Computed values

| Crystal | Symmetry | System | Functional | Remark | Q_Bader(W), q = +2 [e] |
|---|---|---|---|---|---|
| orthorhombic Sb2Se3 | Pnma | interstitial W | r²SCAN+rVV10 | the guest may have taken a host atom's site | 1.22 |